First-principles data

CaGa3Al (space group I4mm), at 4 GPa by DFT-PBEsol => lowest optical phonon at the zone centre (negative if imaginary) -32.33 cm⁻¹
Be2STe3Zn2 (space group Pmm2, #25) by DFT-PBEsol => transverse speed of sound in a polycrystal 2.517 km/s, elastic Debye temperature 294.9 K